{"formula": "Mg3TeO6", "sg": "R-3", "case": "F on O's site, site 18f at 0.03 0.2 0.4", "xc": "r2SCAN with HSE06 band edges", "remark": "further charges may be stable", "zero-phonon energy for hole capture at a centre of charge -1 [eV]": 3.83, "Franck–Condon relaxation energy on hole trapping by the -1 charge state [eV]": 1.38, "mean phonon energy of the q → q + 1 hole-capture transition with q = -1 [meV]": 61, "lower limit on the Huang–Rhys factor for hole capture by a center of charge -1": 22.7, "classical barrier ΔE_b for non-radiative hole capture in the -1 charge state [eV]": 1.08, "free-to-bound emission peak (radiative hole capture, initial q = -1) [eV]": 2.45}
{"formula": "wurtz-stannite Cu2MgSiS4", "case": "silicon on the magnesium site (SiMg), growth conditions most conducive to defect formation", "xc": "r2SCAN with HSE06 band edges", "remark": "further charges may be stable", "E_f(q = +2, E_F = E_VBM) [eV]": 0.55, "E_f(q = +1, E_F = E_VBM) [eV]": 1.49, "E_f(q = 0, E_F = E_VBM) [eV]": 2.56, "E_f(q = -1, E_F = E_VBM) [eV]": 5.11, "E_f(q = -2, E_F = E_VBM) [eV]": 7.65}
{"formula": "GdVxAl1−xO3 (x = 0.5)", "sg": "Pnma", "case": "substitutionally disordered alloy", "xc": "r2SCAN+U", "alloy formation energy relative to the end members [meV/atom]": 10.2, "Ω (regular solution model) [eV per shared site]": 0.205, "spin magnetisation per atom [μB/atom]": 1.20, "density [g/cm3]": 7.40, "relative volume of mixing ΔV_mix/V_Vegard [%]": 0.2}
{"formula": "(10-11) rh-indium oxide surface", "case": "outermost layer O, subsurface In, from the bulk band edges", "xc": "r2SCAN", "E_vac − E_VBM [eV]": 7.2, "lab value": "In2O3 (Ia-3): ionisation energy = 8.15 eV"}
{"formula": "(10-10) BiScWO6 surface", "sg": "P-31c", "case": "outermost layer Sc (out of ScW), subsurface 2 O, 2 O, W (out of ScW) and 2 O", "xc": "r2SCAN", "direction-averaged surface stress (tensile positive) [N/m]": -0.1}
{"formula": "NdGa3(BO3)4", "sg": "R32", "case": "O vacancy, site 18f at 0.03 0.22 0.19", "xc": "DD-RSH-CAM", "remark": "4f levels left out", "(+2/0) thermodynamic transition level above the valence band edge [eV]": 5.38, "(+2/0) thermodynamic transition level below the conduction band edge [eV]": 3.15, "(0/-2) thermodynamic transition level above the valence band edge [eV]": 6.74, "(0/-2) thermodynamic transition level below the conduction band edge [eV]": 1.80}
{"formula": "SrSn(PO4)2", "sg": "C2/c", "case": "oxygen vacancy defect (VO), 8f site at (0.05, 0.28, 0.1), most favorable growth conditions for the defect", "xc": "r2SCAN with HSE06 band edges", "remark": "further charges may be stable", "defect formation enthalpy with the Fermi energy at midgap [eV]": 1.56}
{"formula": "matlockite-type neodymium oxychloride", "case": "oxygen vacancy defect (VO)", "xc": "r2SCAN with HSE06 band edges", "remark": "further charges may be stable", "unpaired-spin count for q = +2": 0.00, "unpaired-spin count for q = +1": 1, "unpaired-spin count for q = 0": 0.00}